The reaction O-H* + O-SiH2(NEt2)* → (O)2SiH2* + HNEt2 (later ligand exchange; following O-H* + SiH2(NEt2)2 → O-SiH2(NEt2)* + HNEt2; the grafted Si is bonded to one O of the surface) on α-cristobalite SiO2(101) surface with 4.9 single silanol groups/nm² (lateral cell size 1.63 nm²) was studied in r2SCAN+rVV10 (remark: this method missed its lab check on barriers), where its activation barrier equals 0.63 eV and its reverse barrier (from an intermediate) equals 0.92 eV.